sodium antimonide (NaSb) [P2$_{1}$/c]; r2SCAN+rVV10; shear modulus: 11 GPa; Young's modulus: 29 GPa
K5Ti6Te12 [Cm]; r2SCAN+rVV10; density: 4.78 g/cm³; energy above competing phases: 17 meV/atom; cohesive energy: 3.80 eV/atom; states at Fermi level: 0.19 per eV per atom
hafnium titanium oxide (Hf$_{2}$TiO$_{5}$) [P$\bar{1}$]; r2SCAN+U; density: 8.41 g/cm³; energy above competing phases: 113 meV/atom
iron carbide (Fe$_{4}$C) [P6$_{1}$22]; DFT (r2SCAN); self-consistent anisotropy field in r2SCAN: 2.4 T; self-consistent magnetic hardness κ in r2SCAN: 0.76; self-consistent bound on the energy product in r2SCAN: 904 kJ/m³; magnetisation μ0M in r2SCAN: 2.13 T
ReBa$_{2}$O$_{3}$N [Cmcm]; DFT (r2SCAN) (remark: the magnetic order is undecided); largest atomic moment: 0.21 μB; magnetisation: 0.06 T; size of the spin polarisation at Fermi level: 85 %; lead of parallel spins over the best other order: 0.0 meV per magnetic atom
Zn5FeScO8 [R3m]; r2SCAN+U; energy of formation: -2.1 eV per atom
HfTi2Mn8Zn [Cm], (10-1) surface; DFT (r2SCAN); surface energy: 1.9 J/m²
FeTiAsSe2 [Pm]; r2SCAN+rVV10; largest atomic moment: 2.49 μB; magnetisation: 0.00 T; size of the spin polarisation at Fermi level: 0.00 %; lead of parallel spins over the best other order: -40 meV per magnetic atom